Calculated properties

## monoclinic ZrO2 (P21/c), La on Zr's site next to Nb on Zr's site, charge +1, spin 1/2, about C1 symmetry, nucleus: O with 2 Zr at 2.06 to 2.11 Å, 1 O at 2.10 Å and 1 La at 2.36 Å, 2.1 Å from the atom with the most spin
hybrid DFT (HSE06) results
remark: a lower, rearranged state exists
smallest-magnitude principal value of the ¹⁷O hyperfine tensor: 17.5 MHz
intermediate-magnitude principal value of the ¹⁷O hyperfine tensor: 18.9 MHz
¹⁷O A-tensor eigenvalue of largest magnitude: -214 MHz
A_iso^core(¹⁷O): 66.8 MHz